We ran r²SCAN+rVV10 on H2O2 adsorbed on fluorinated α-Al2O3(0001), with 15.3 bridging F per nm² (coverage 0.73 per nm², intact) and found that its slab deformation energy is 0.01 eV, its adsorbate strain energy (distortion/interaction analysis) is 0.00 eV, its interaction energy of adsorbate and substrate frozen in their adsorbed geometries is -0.24 eV, its E_ads,nl (nonlocal dispersion part of the adsorption energy) is -0.11 eV, its ΔZPE of adsorption is 0.03 eV and its highest normal-mode wavenumber of the adsorbate in the harmonic approximation is 3744 cm-1.
We ran r2SCAN on a Ga atom (bonded to 5 O; 3.54 Å from the defect) at an O vacancy (charge +2; the missing O was bonded to 1 In and 2 Ga; nearest metals In at 1.9 Å, Ga at 2.0 Å, Ga at 2.1 Å, In at 3.3 Å and In at 3.4 Å) in amorphous oxide of In and Ga in the atomic ratio 1:2 (remark: not checked against measurements; a learned potential made the glass; includes a lasting rearrangement of the glass; without the cell's charged background, about 0.2 eV higher per unit of positive charge; with the core hole its sign may differ) and found that its initial-state ΔBE(Ga 1s) vs. the Ga mean in the defect-free film is -0.29 eV and its initial-state chemical shift of the Ga 1s XPS binding energy from the same atom's defect-free value is 0.02 eV.
We ran r²SCAN+rVV10 on the etch step (*O)3Si(OH) + HF(g) + HF(g) → (*O)2SiF(OH) + *OH + HF(g) (HF breaking the Si-O back bond, with a second HF as the proton's relay) on amorphous SiO2 with 4.1 OH per nm² (at a site where one Si atom starts bonded to O at 1.59, O at 1.61, O at 1.64, O at 1.65 Å, 1.45 nm² cell) (remark: one patch of a glass that a learned potential made; one site of one small amorphous model; the saddle covers only part of the step; the surface is metastable, as it has a lower form) and found that its Si-F separation at the saddle point (bond formed in the reaction) is 2.03 Å, its F-H separation at the saddle point (bond formed in the reaction) is 1.14 Å, its O-H separation at the saddle point (bond formed in the reaction) is 1.17 Å, its F-H interatomic distance at the saddle point, shorter of two bonds the reaction breaks is 1.14 Å, its F-H distance at the transition state, a bond that the reaction breaks, longer of two is 1.18 Å and its silicon-oxygen distance in the transition-state geometry, for the bond that breaks is 1.72 Å.
We ran rev-vdW-DF2 on the reaction Al(C2H5)3Cl* → Al(C2H5)2Cl* + C2H5* on Al/Ir-terminated IrAl(110) (remark: this method puts whole depositions too far uphill; a bond is so stretched that an adsorbate may be little more than its pieces) and found that its energy of reaction with all species adsorbed separately is -0.89 eV.
We ran r²SCAN+rVV10//rev-vdW-DF2 on the reaction CH3NH2* → CH2NH2* + H* on Ru(10-15) (remark: the same calculation in rev-vdW-DF2 missed its lab check) and found that its activation energy from the adsorbed reactant is 0.45 eV and its transition-state energy relative to the gas-phase reactant is -1.27 eV.
When the reactant complex of the gas-phase reaction WCl5 + Si(NH2)4 → W(NH2)Cl4 + SiCl(NH2)3 (doublet; second reactant: a molecular model of an amino group; surface modeled: silicon nitride) is calculated with PBE0-D3(BJ)//ωB97X-D3(BJ) (remark: not checked against measurements; strong spin-orbit coupling is left out), the H_rel (298 K, separated reactants as zero) is -126.4 kJ mol⁻¹.
When a regular Hf-O bond near the interface of amorphous HfO2 on monolayer WSe2 (2.4 Å into the amorphous HfO2 from interface 1, total charge 0, reaction: Hf-O + H2O → Hf-OH + H-O) is calculated with HSE06+D3(BJ) (remark: one path at one site in one model; the end is hardly a minimum; the products have a lower arrangement; not checked against measurements), the energy change from the isolated neutral site and gaseous H₂O to the final state is 0.20 eV.
We ran HSE06 on an O vacancy holding one H in amorphous Ga-Zn oxide (Ga:Zn = 1:5) (remark: a learned potential made the glass; not checked against measurements) and found that its std. dev. over sites of the lowest single-hop barrier, H from metal to hydroxyl, charge +1 is 0.25 eV and its σ(E_a,min) over sites for a single metal-to-metal H hop, q = +1 is 0.62 eV.
We ran r²SCAN+rVV10 on the etch step Cl2(g) → 2 Cl (each on 1 Ru) (Cl2 breaking its Cl-Cl bond) on bare RuO2(110) (1.18 nm² cell) (remark: r2SCAN+rVV10's magnetism here may be an artefact) and found that its zero-point contribution to the reaction energy, referenced to the separated reactants and taken to the product is 0.05 eV.
When the gas-phase ion-pair formation e⁻ + Fe(CO)3(SMe2) → Fe(CO)2(SMe2)⁻ + CO⁺ + e⁻ is calculated with PBE0-D3(BJ)//ωB97X-D3(BJ) (remark: not checked against measurements; a ground state's spin is unsure), the thermodynamic threshold (T = 0 K) is 14.78 eV.
When a free-standing (001) film of 2 cation layers cut from tetragonal (P42/nmc) HfO2 (indexed on a 3.6 × 3.6 × 5.2 Å cell, bare, held to its symmetry) is calculated with r²SCAN+rVV10 (remark: not checked against measurements; keeps its phase only while its symmetry is held), the mean bond length of surface oxygen with 2 cation neighbours is 2.00 Å and the average Bader charge on surface O atoms bonded to 2 cations is -1.29 e.
We ran rev-vdW-DF2//r²SCAN+rVV10 on the ligand transfer F* + BBr3 → Br* + BFBr2, which hands Br to a top Al atom (originally bonded to 5 F) on surface site with coordination number 5 on α-AlF₃(011̄2) (1.92 nm² surface cell) (remark: not checked against measurements; the ligand ends on another atom) and found that its ΔE (separated reactants → separated products) is -0.26 eV and its E_des of the gaseous product is 0.78 eV.
We ran HSE06 on a single gold atom adsorbed on a suspended SnO monolayer (remark: such sites, shapes and spins missed their lab check) and found that its Au height above the top atomic layer in charge state +1 is 1.75 Å, its net Bader charge of Au in the +1 charge state is -0.26 e, its total spin magnetisation (q = 0) is 1 Bohr magnetons, its d_NN(Au–Sn), q = 0 is 2.83 Å, its Au height above the top atomic layer in charge state 0 is 1.53 Å and its net Bader charge of Au in the 0 charge state is -0.42 e.
We ran r²SCAN+rVV10//rev-vdW-DF2 on PF₃(ads) on NiSi₂(111) with Si termination (remark: the same calculation in rev-vdW-DF2 missed its lab check) and found that its chemisorption or physisorption energy (negative if bound) is -0.34 eV and its formation energy w.r.t. HF(g) + PH₃(g) + H₂(g) is -1.74 eV.
When gaseous FeO(OH)2 (name: dihydroxooxoiron) is calculated with ωB97M-V without VV10//ωB97X-D3(BJ), the dipole moment is 0.15 D.
When an Zn atom dissolved interstitially in amorphous WN (seeded in the largest open-volume sites and relaxed, site-averaged) is calculated with RPBE on r²SCAN geometries (remark: not checked against measurements; a learned potential made the glass; the glass settled further at some sites), the formation energy with μ_Zn = E(bulk Zn) is 1.26 eV.
When the reaction chain-C6* → 2 CCC* on Co/Si-terminated CoSi(100) (chain-C6: a chain of bare carbon atoms) is calculated with optB88-vdW//rev-vdW-DF2 (remark: the same calculation in rev-vdW-DF2 missed its lab check; the barrier may be far too high, as the path may not begin at the reactant's lowest pose), the activation energy from the adsorbed reactant is 1.91 eV.
We ran r²SCAN with HSE06 band edges on Pb_Al in wurtzite AlN (space group P6₃mc, #186) (remark: this method missed its lab check on levels) and found that its zero-phonon line (ZPL) for hole capture at q = 0 is 3.41 eV, its E_rel (h⁺ capture at q = 0) is 0.88 eV, its average vibrational quantum for hole capture by a center of charge 0 is 72 meV, its S (Huang–Rhys, lower bound) for h⁺ capture at q = 0 is 12.3, its crossing-point barrier for nonradiative multiphonon hole capture by the center in charge state 0 is 1.83 eV and its photoluminescence linewidth at 300 K for recombination of a valence-band hole with the defect in charge state 0 is 0.63 eV.
When Hf(OH)₄(H₂O)₂ + C₂H₈O₇P₂ = Hf(C₂H₅O₇P₂)(OH)(H₂O)₃ + 2 H₂O (aqueous) (ligand, in any protonation state: 1-hydroxyethane-1,1-diphosphonate) is calculated with PBE0-D3(BJ)/SMD//B3LYP-D4 with 12 explicit outer waters (remark: not checked against measurements, and ωB97M-V/SMD's mean absolute error on binding constants is 1.8 log units), the log10 equilibrium constant (25 °C) is 14.6.
When the reaction thiophene → C4H3S* + H* (by C-H scission, on the surface's metal atoms) on bare (100) face of TiN (1.16 nm² supercell) is calculated with r²SCAN+rVV10, the q_B(reacting Ti, TS) from Bader charge analysis is 1.85 e, the q_B(reacting C, TS) from Bader charge analysis is -0.37 e and the q_B(reacting H, TS) from Bader charge analysis is -0.26 e.
When a shorted capacitor of polar (Pca21) Hf0.5Zr0.5O2 (111) between Ru(0001) electrodes (6 cation planes thick, ordered alloy, hcp Ru strained to fit the film, abrupt single-domain model, polarization counted from cubic fluorite, with 1 O removed for each outermost cation at its top interface, polarized away from the top interface) is calculated with PBEsol on r²SCAN+rVV10 geometries (remark: the same calculation in HSE06 missed its lab check), the electron injection barrier at the electrode from which the polarization points away is 1.32 eV, the electron Schottky barrier height with polarization pointing toward the interface is 1.69 eV, the p-type Schottky barrier with polarisation pointing away from the interface is 2.69 eV and the p-type Schottky barrier with polarisation pointing towards the interface is 2.33 eV.
When an Al atom (bonded to 4 O at 1.72 to 1.92 Å; 2.7 Å from the defect's centre; 5.3 Å into the amorphous Al2O3 from the electrode's outer plane) at an O vacancy (3.8 Å into the amorphous Al2O3 from the electrode's outer plane) in a stack of TiN(001)–amorphous Al₂O₃–TiN(001) junction with O added at an areal density of 5.2 nm⁻² is calculated with r²SCAN ΔSCF (remark: atoms' shifts narrowly missed their lab check; one small model of the interface; the stack has a lower, rebuilt form; the oxide's binding energies are probably too high), the Al 2p core-electron binding energy (CEBE) from the Fermi level, with one-line calibration to experiment is 75.22 eV.
We ran ωB97M-V/C-PCM//B3LYP-D4 on the aqueous cleavage of the Si-N bond of Si(OH)3-NHSiH3 (a cluster model of silicon nitride) by NH3 (3 further explicit waters, etchant at 1 mol/L, associative path) (remark: this method missed its lab check) and found that its G_rel of the 3rd intermediate (adduct, T = 25 °C, zero at isolated reactants) is 57.8 kJ mol⁻¹, its ΔG(TS4) vs. separated reactants (Si–N cleavage, 25 °C) is 73.2 kJ mol⁻¹ and its relative Gibbs energy of the post-reaction complex (25 °C, separated reactants as zero) is 34.5 kJ mol⁻¹.
We ran ωB97M-V/C-PCM//B3LYP-D4 on the aqueous cleavage of the Hf-O bond of Hf(OH)3-OHf(OH)3 (a cluster model of HfO2) by NH2OH (by its O) (3 further explicit waters, etchant at 1 mol/L, a path on which the metal first binds the new group) (remark: this method missed its lab check; the change with temperature is unreliable; the metal has fewer neighbors than in many solids, so may react far more easily than its film; the metal may hold too few waters; ωB97M-V's barriers on metals are below measured ones; forms with a further bridge, which can be much lower, were left out) and found that its log10 k (Eyring, per bond, k in s⁻¹, 80 °C, 1 M etchant) is -1.1.